Calculations on a Pt_{Mg} center in B1 magnesia (charge -1, spin 1/2, about D4h symmetry) with DD-PBE0 on HSE06 geometries yield a net spin on all the Mg atoms of -0.01 electrons, a net spin on all the O atoms of 0.24 electrons and a net spin on all the Pt atoms of 0.76 electrons.